DFT results

When SnY2C (space group R-3m, No. 166) is calculated with rMS-RPBEl (remark: doubtful: it includes the strain energy of another functional's geometry), the E_f is -0.6 eV/atom.
We ran DFT (PBEsol) on AuAgRhSc (space group Pmmm, No. 47) and found that its E_f is -0.6 eV/atom.